Simulation summary

We ran r2SCAN on the Mg_Al-H_i complex in α-alumina (space group R-3c) (spin-polarized, total moment 2 μB at charge state +2 and 1 μB at charge state +1) (remark: it has rearranged away from the named sites; one charge is never the lowest (negative U); one charge would lose its carrier to a band; such barriers missed their lab check, and real ones can be far lower) and found that its classical activation energy for hole capture at charge +1, from the CC diagram is 0.26 eV.

When S on O's site in HfZrO4 (space group Pc) (polar orthorhombic phase, Hf and Zr in alternate (001) planes, charge +1, spin 1/2, on the O site with 2 Hf and 1 Zr at a mean 2.11 Å, about C1 symmetry, nucleus: Zr with 6 O at 2.03 to 2.35 Å and 1 S at 2.50 Å, 2.5 Å from the atom with the most spin) is calculated with r²SCAN on HSE06 geometries (remark: this charge is never the stable one), the quadrupole interaction constant eQV_zz/h for zirconium-91 is -36.6 MHz and the net spin within the atom's Voronoi cell is -0.007 electrons.

When the point defect Mo_Ge in argutite (germanium dioxide) (charge +1, spin 1/2, about D2h symmetry, nucleus: Ge with 6 O at 1.85 to 1.92 Å, 2.94 Å from the atom with the most spin, mean of 2 alike) is calculated with PBEsol on HSE06 geometries (remark: the sign means little, as η is near 1), the e²qQ/h of ⁷³Ge is -15.9 MHz.

When the point defect Co_Zr in m-zirconia (charge 0, spin 5/2, about C1 symmetry, nucleus: Co with 6 O at 1.84 to 2.15 Å, part of the defect and with the most spin) is calculated with DD-PBE0 on HSE06 geometries (remark: transition-metal guests' couplings missed their lab check; the orbital term is left out, and may be large), the one-third of the trace of the ⁵⁹Co hyperfine tensor is -126 MHz and the anisotropic ⁵⁹Co hyperfine parameter b (A∥ = a + 2b) is 35.3 MHz.

When monoclinic (P21/c) HfO2 with Na on 6.25% of the cation sites and compensating vacancies on 4.69% of the O sites (stress-free, one quasi-random Hf30Na2O61 cell) is calculated with r2SCAN (remark: not checked against measurements), the average high-frequency dielectric constant ε_∞ is 4.36.

When an ordered monolayer of the phosphonic acid C8H19O3P (R-PO(OH)2 → RPO3H* + ½ H2, R = octyl) on pristine (10-10) facet of Ru (1-molecule cell, 4.36 molecules/nm²) is calculated with rev-vdW-DF2, the tail gauche bond count is 0 per cell, the mean count of surface attachment bonds is 2 per molecule and the avg. bond length, adsorbate O to substrate Ru is 2.08 Å.

When an excess Mo atom in non-crystalline CaMgSi2O6 (ground-state site in each structural model, averaged over models) is calculated with HSE06 on r²SCAN geometries (remark: not checked against measurements; a learned potential made the glass), the trap level E_t − E_v (3+/4+) is 1.65 eV, the trap level E_t − E_v (+/3+) is 3.79 eV and the trap level E_t − E_v (0/+) is 4.44 eV.

When OH⁻-mediated Si–O bond scission in aqueous SiF3-OAl(OH)2(H2O) (a molecular model of aluminum silicate) (associative attack at 1 molar etchant, with 3 more water molecules included explicitly) is calculated with ωB97M-V/SMD//B3LYP-D4 (remark: this method missed its lab check; no saddle was found, so a constrained structure stands in for it; includes the metal's uptake of water; the metal may hold too few waters; forms with a further bridge, which can be much lower, were left out), the Gibbs free energy of the fourth transition state (Si-O bond cleavage) relative to the separated reactants at 25 °C is -38.6 kJ mol⁻¹.

When a Ga atom (bonded to 5 O at 1.83 to 2.18 Å) in amorphous InGaZnO_x (In/Ga/Zn molar ratio 1/4/1) (defect-free, melt-quenched sample 5) is calculated with r²SCAN with semicore states (remark: such values missed their lab check; a learned potential made the glass), the ⁷¹Ga quadrupolar coupling constant C_Q is 20.6 MHz.

When the La_Hf-v_O complex in hafnium oxide (space group Pca2_1) (charge 0, spin 1/2, on the O site with 3 Hf at a mean 2.10 Å, about C1 symmetry, nucleus: O with 4 Hf at 2.09 to 2.32 Å, 2.2 Å from the atom with the most spin) is calculated with DD-PBE0 on HSE06 geometries (remark: the electron may be partly the host's own), the isotropic hyperfine interaction with the oxygen-17 nucleus is -18.4 MHz, the uniaxial hyperfine constant b of the oxygen-17 nucleus (A∥ = a + 2b) is -5.49 MHz, the ¹⁷O quadrupolar coupling constant C_Q is -0.89 MHz and the net spin within the atom's Voronoi cell is 0.085 electrons.

We ran rev-vdW-DF2 on NH2 adsorbed on the Ir(211) surface with 1.6 preadsorbed acetylacetonate ligands per nm² (1.82 nm² cell, acac: acetylacetonate) (remark: this method missed its lab check on clean surfaces; the layer has a lower arrangement that the search missed; the search may have missed a lower arrangement of the layer; the clean surface's cell may differ in width) and found that its adsorption energy relative to that on the clean surface (positive = destabilized) is 0.15 eV.

We ran r²SCAN with half a core hole on an O atom (of a hydroxyl; neighbours Zn at 1.96 Å (which has 4 O), Zn at 2.04 Å (4 O), Zn at 2.12 Å (4 O); H at 0.979 Å; 0.98 Å from the defect) at interstitial H (charge +1; as a hydroxyl; nearest metals Zn at 2.4 Å, Zn at 2.4 Å, Zn at 2.6 Å, Ga at 2.7 Å and Zn at 2.7 Å) in amorphous Ga-Zn-O with Ga:Zn = 1:1 (broadened by 1 eV, energy scale aligned to the experimental peak of ZnO) (remark: not checked against measurements; a learned potential made the glass; includes a lasting rearrangement of the glass) and found that its O K-edge absorption cross section at the 1st of 2 peaks is 1.44 Mb and its cross section at the 2nd of 2 maxima in the O K-edge NEXAFS is 0.69 Mb.